First-principles data

With DFT-PBEsol, we obtain for Rh2PdZn3 [P4/mmm, No. 123] (at p = 4 GPa) (remark: without LO-TO splitting) an ω_max(Γ) of 241 cm^-1.
Calculations on KNa2ZnH5 [Immm, No. 71] with DFT-r2SCAN yield a d_max from K to its first coordination shell of 2.890 Å.
With DFT-PBEsol, we obtain for Mg2SnO4 [Pbam, No. 55] (remark: without LO-TO splitting) an ω_max(Γ) of 678 cm^-1.
Calculations on ordered Sr0.2Ca0.8S [C2/m, No. 12] with BLYP yield a calculated band-gap energy of 2.47 eV.
Calculations on BaPbS2 [Pm, No. 6] with DFT-r2SCAN yield a ρ of 5.497 g cm⁻³, an average distance from each atom to its closest neighbor of 2.870 Å, an a-axis lattice constant of 4.496 Å, a b of 4.376 Å, a c of 6.276 Å and a conventional unit-cell parameter β of 91.07 degrees.
Calculations on MgZn2SbS4 [I-42m] with DFT-PBEsol (remark: without LO-TO splitting) yield an ω_max(Γ) of 330 cm^-1.
With DFT-r2SCAN, we obtain for Ga5AlP2As4 [R3, No. 146] a hole effective mass (harmonic mean over directions) of 0.226 m0.
Calculations on Rb2LiGaF6 [Fm-3m] with DFT-PBEsol (remark: without LO-TO splitting) yield an ω_max(Γ) of 494 cm^-1.
With PET-OMat-S (machine-learned potential), we obtain for K2CdGeCl6 [R3] (remark: without LO-TO splitting) an ω_max(Γ) of 248 cm^-1.
Calculations on K2SiCl6 [Fm-3m, No. 225] with DFT-r2SCAN yield a lowest q = 0 optical phonon frequency ν_opt (minus sign if imaginary) of 23.02 cm^-1.
With LAK, we obtain for TiVSi2 [P2/m, No. 10] (remark: doubtful: it includes the strain energy of another functional's geometry) a formation enthalpy of -0.34 eV/atom.
With HISS, we obtain for inverse Heusler Fe2CoSi [F-43m, No. 216] (+1.5% (001) biaxial strain, out-of-plane dimension fixed) (remark: doubtful: the run may have ended in a false, metastable or unconverged electronic or spin state; without LO-TO splitting) an ω_max(Γ) of 299 cm^-1.